Calculated properties

According to ωB97M-V//r2SCAN+rVV10, AsH3 on the fluorinated rutile SnO2(110) surface carrying 4.7 terminal and 4.7 bridging F atoms per nm² (coverage 0.78 per nm², intact) (remark: not checked against measurements; depends on the slab's thickness) has a binding energy to the surface (negative if bound) of -0.27 eV.
According to RPBE//rev-vdW-DF2, HI* on Mo(110) at an EtCp precoverage of 2.3 nm⁻² (1.75 nm² cell) (remark: the same calculation in rev-vdW-DF2 missed its lab check on clean surfaces; an adsorbed state may be short-lived; only a state on top of the layer, and a chemisorbed one may have been missed) has a ΔE_ads (negative for stable adsorption) of 0.09 eV.